Ti2CoNi2Si4 (space group P3m1) was studied in DFT-PBEsol, where its elastic constant C33 equals 276.9 GPa, its elastic constant C44 equals 61.14 GPa, its Poisson's ratio (Hill average) equals 0.317, its longitudinal speed of sound in a polycrystal equals 7.205 km/s, its transverse speed of sound in a polycrystal equals 3.728 km/s and its elastic Debye temperature equals 520.4 K.